Computed values

| crystal | system | functional | remark | Bader charge on the reacting W atom in the transition state [e] | Bader charge on the reacting C atom in the transition state [e] | Bader charge on the reacting H atom in the transition state [e] |
|---|---|---|---|---|---|---|
| clean tungsten (110) surface | reaction Mo(PhEt)2 → C16H19Mo* + H* (by C-H scission; Mo(PhEt)2 = bis(ethylbenzene)molybdenum) at a full inhibitor layer of acetylacetone (enol) (bound by Hacac → C5H7O2* + ½ H2; 2.7 per nm²), 1.48 nm² of surface per supercell | r²SCAN+rVV10 | an unconfirmed saddle | 0.31 | -0.21 | -0.21 |